| Crystal | Symmetry | Theory | Result |
|---|---|---|---|
| Ca1 Ga1 Sn1 | P6_3/mmc | PBEsol | crystal density 5.11 g/cm^3; N(E_F) 0.15 per eV per atom |
| Be2 N2 Pb1 | I4/mcm | r2SCAN | net magnetic moment μ 0.0 μ_B/atom |